Calculated properties

crystal, space group, method, cell volume per atom [Å³ per atom]
NbV₂Ru₆Zn₃, Immm, HSE03, 14
Mg₂Zn₂S₃Se, Amm2, MACE-MPA-0 (machine-learned potential), 23
LiLuTe₂, P3̄m1, PET-MAD-S 1.6 (machine-learned potential), 27
Zr₄C₂N, Cmmm, PET-OMAD-S (machine-learned potential), 14
RuNiSi, Pnma, vdW-DF-C09, 12
MgCd₂ZnTe₄, P4̄2m, r2SCAN, 33
Nb3W4Mo4, C2/m, PBEsol, 16
Sr2AlGeAs, P21/m, WC, 29
Ta3V3SiGe2, P-62m, HSE06, 15
YNiIn, P-62m, PBEsol, 19
TiV₂, P6₃/mmc, PBEsol, 14
Ta₄In, C2/m, PBEsol, 18
NbVSn₂S₆Se₂, Cm, PET-OMat-S (machine-learned potential), 24
Mg2Ni10AsP3, C2, HSE06, 12
LaScNi₂Sn₂, P3̄m1, r2SCAN, 21
Cs₄Mg₂Cd₂Sb₃As, Fmm2, PET-OMat-S (machine-learned potential), 37